[ωB97M-V//r2SCAN+rVV10] amorphous Ta2O5 with 4.7 OH per nm², reaction O-H* + SiMe3(NMe2) → O-SiMe3* + HNMe2 (SiMe3(NMe2) = (dimethylamino)trimethylsilane), 1.27 nm² cell (remark: not checked against measurements; one patch of a glass that a learned potential made; the slab has a lower form): adsorbed-product state energy with respect to the isolated reactants = -1.64 eV, E(separated products) − E(separated reactants) = -1.14 eV, reaction energy for desorption of the gaseous product = 0.51 eV
[RPBE] B2 AlRu, substitutional Mo impurity at the Al site (remark: not checked against measurements): elastic dipole P, with Pij = P δij (positive for expansion of the host) = 3.4 eV
[HSE06 on r2SCAN+rVV10 geometries] polar orthorhombic (Pca21) HfO2 with Gd on 6.25% of the cation sites and Nb on 6.25% of the cation sites, stress-free, one quasi-random Hf28Gd2Nb2O64 cell (remark: not checked against measurements; 4f levels left out): computed energy band gap (counting any defect levels) = 4.65 eV
[r2SCAN ΔSCF] In-Ga-Zn oxide (amorphous, 4:2:3 metal atomic ratio), In atom (with a share of the trapped electrons; neighbours O at 2.04, 2.13, 2.21 and 2.25 Å; nearest metal In at 2.81 Å; 2.24 Å from the defect) at an O vacancy (charge 0; the missing O was bonded to 4 In; nearest metals In at 2.2 Å, In at 2.2 Å, In at 2.4 Å, In at 2.4 Å and In at 3.1 Å) (remark: not checked against measurements; a learned potential made the glass): EB(In 3d) − ⟨EB(In 3d, defect-free film)⟩ = -0.29 eV
[r2SCAN+rVV10] wurtzite-structure GaN with 41.7% of its cation sites occupied by Y, zero stress, one Ga28Y20N48 SQS supercell, coherent switching path through the planar layered-hexagonal structure (remark: this method missed its lab check; real films switch at far lower fields): Ec,int from the path's maximum slope, forward direction = 17.6 MV/cm, backward intrinsic coercive field (maximum-slope estimate from the switching path) = 20.0 MV/cm
[RPBE//r2SCAN+rVV10] amorphous form of GaF3, reaction Ga* + 3 F* + 2 Hhfac(g) → Ga vacancy + GaF(hfac)2(g) + 2 HF(g) at a top Ga atom (originally bonded to 5 F), surface area of 1.39 nm² per cell (remark: r2SCAN+rVV10 missed its lab check on which materials etch; one site of one small amorphous model): overall reaction energy per atom removed = 1.30 eV
[r2SCAN on r2SCAN+rVV10 geometries] unsupported 6-cation-layer (001) slab cleaved from ferroelectric o-Hf0.5Zr0.5O2 (Pca21), c-axis polarization, plane-by-plane Hf/Zr alternation, 1×2 surface supercell, 1 extra O²⁻ on the positive surface and as many missing from the negative surface per 53 Å² (remark: not checked against measurements; it may have no barrier to the lower form; only metastable): E_surf (mean of both faces) = 1.94 J/m², energy difference E − Em (m: bulk monoclinic P21/c phase) = 589.0 meV per cation, vacuum level of the positively polarized surface relative to the negatively polarized surface = -0.64 eV
[HSE06 ΔSCF] Al-doped HfO2/SiO2 on Si(001), O atom (bonded to 2 Si at 1.60 to 1.67 Å with an angle of 137°; 1.6 Å from the defect's centre; 0.2 Å into the Si from the Si/SiO2 interface at the channel's upper face) at a Si dangling bond (backed by two Si and one O) (charge +1; 1.0 Å into the Si from the Si/SiO2 interface at the channel's upper face) in a stack (remark: atoms' shifts narrowly missed their lab check; one small model of the interface; includes this model's interface dipole): O 1s core-electron binding energy (CEBE) minus its mean inside the amorphous SiO2 on the channel's top face without the defect = -0.26 eV
[ωB97M-V//ωB97X-D3(BJ)] the gas-phase dissociative electron attachment e⁻ + TiF2(NH3) → TiF2⁻ + NH3 (remark: not checked against measurements): reaction threshold energy from thermochemistry at 0 K = 0.13 eV
[B2GP-PLYP-D3(BJ)//ωB97X-D3(BJ)] the gas-phase dissociative electron attachment e⁻ + MoF4Cl2 → MoF4Cl + Cl⁻ (remark: not checked against measurements): reaction threshold energy from thermochemistry at 0 K = -1.56 eV
[RPBE] WAl5 (P6_322), chlorine displaced off-center from the tungsten lattice site (remark: not checked against measurements): E_f − E_f,min for Cl sites, Al-rich limit bounded by zero native defect formation energy = 0.00 eV, E_f − E_f,min for Cl sites, W-rich limit bounded by zero native defect formation energy = 1.72 eV, formation energy above that of the most favorable Cl site, for chemical potentials at the middle of their allowed range = 0.28 eV
[hybrid DFT (HSE06)] zinc-blende GaAs, vacant As site, charge 0, spin 1/2, about Cs symmetry, nucleus: Ga with 3 As at 2.50 to 2.63 Å and 1 Ga at 2.90 Å, 3.59 Å from the atom with the most spin, mean of 2 alike (remark: this charge is never the stable one; the isotropic part lacks core polarization): ⁶⁹Ga isotropic hyperfine coupling = 252 MHz, ⁶⁹Ga anisotropic hyperfine parameter b (A∥ = a + 2b) = 8.78 MHz